Computed values

Σ55 (9-52)[11-2] symmetric tilt grain boundary in bcc W; RPBE (remark: not checked against measurements); work of separation 4.35 J/m²